When MnNiAs [P-62m] is calculated with r2SCAN, the DOS at E$_F$ is 0.37 per eV per atom.
When Nb$_2$CoRu$_5$B$_2$ [P4/mbm, #127] is calculated with r2SCAN, the magnetization M is 0.35 μ_B/atom.